According to r2SCAN+rVV10//rev-vdW-DF2, CCH2CHCH(O)CHC* dissociation into CHCH(O)CHC* and CH2C* on Ru(0001) (remark: the same calculation in rev-vdW-DF2 missed its lab check) has a forward activation barrier from the adsorbed reactant of 0.63 eV.
At the r2SCAN+rVV10//rev-vdW-DF2 level, WBr2(ads) → WBr(ads) + Br(ads) on Si-terminated tetragonal WSi2(112) (remark: the same calculation in rev-vdW-DF2 missed its lab check) shows a forward activation barrier from the adsorbed reactant of 0.50 eV.